DFT results

1. Ga4Pd2Sr in Pnma: DFT (r2SCAN) ΔEf -0.63 eV per atom
2. OsNa2K2O6 in C2/m: DFT (r2SCAN) ΔEf -1.54 eV per atom
3. AgPd5Se8 in F-43m: DFT (r2SCAN) ΔEf -0.29 eV per atom
4. Hf4NiCuAs2 in Pm: DFT (r2SCAN) ΔEf -0.78 eV per atom
5. Mo3VTi2 in Cmmm: DFT (r2SCAN) ΔEf -0.04 eV per atom
6. Rh2Ba6Te in P-31m: DFT (r2SCAN) ΔEf -0.56 eV per atom
7. Sn2BaS4 in Pnma: r2SCAN+rVV10 ΔEf -1.03 eV per atom
8. Ru2CaGeP in I4mm: DFT (r2SCAN) ΔEf -0.83 eV per atom
9. MoAgNaCl6 in P-31c: r2SCAN+U ΔEf -1.19 eV per atom
10. C6H15ClN4O2 in P1: r2SCAN+rVV10 ΔEf -0.43 eV per atom
11. PdSr3Ba in Pc: r2SCAN+rVV10 ΔEf -0.26 eV per atom
12. Ga2CoLa4 in P21/m: DFT (r2SCAN) ΔEf -0.36 eV per atom
13. AuNpO8Te2 in C2/m: r2SCAN+rVV10 ΔEf -1.48 eV per atom
14. Pr5Si3 in I4/mcm: DFT (r2SCAN) ΔEf -0.65 eV per atom
15. GaFe6Ti in P4/mmm: DFT (r2SCAN) ΔEf -0.09 eV per atom
16. V5Ti5Si6 in Amm2: DFT (r2SCAN) ΔEf -0.76 eV per atom
17. PuRb6O6 in R-3: DFT (r2SCAN) ΔEf -1.91 eV per atom
18. Rh2Y3Si4 in C2/m: DFT (r2SCAN) ΔEf -1.01 eV per atom
19. Np2NaKBr8 in P-1: r2SCAN+U ΔEf -1.91 eV per atom
20. Au7Pd5Sr in Imm2: DFT (r2SCAN) ΔEf -0.27 eV per atom
21. MgZr3Zn4 in I4/mmm: DFT (r2SCAN) ΔEf -0.29 eV per atom
22. IrNi3Y2Si4 in P-4m2: DFT (r2SCAN) ΔEf -0.95 eV per atom
23. CoCd3Ca3O8 in R-3m: r2SCAN+U ΔEf -2.03 eV per atom
24. SnNiThH2 in P63/mmc: DFT (r2SCAN) ΔEf -0.59 eV per atom
25. Cu3Mn3Te2O16 in Cm: r2SCAN+U ΔEf -1.16 eV per atom
26. YKFr2At6 in Fm-3m: r2SCAN+rVV10 ΔEf -1.44 eV per atom
27. AlNbBr8 in Cmcm: r2SCAN+rVV10 ΔEf -1.10 eV per atom
28. AuTeSe in P2/c: r2SCAN+rVV10 ΔEf -0.06 eV per atom
29. Nb2Ru2In in Cmcm: DFT (r2SCAN) ΔEf -0.26 eV per atom
30. NpNa2KO4 in Fmmm: r2SCAN+U ΔEf -2.49 eV per atom
31. Al2Ga2Mg7 in P-1: DFT (r2SCAN) ΔEf -0.01 eV per atom
32. Rb2ScPuS4 in P2/m: r2SCAN+rVV10 ΔEf -1.97 eV per atom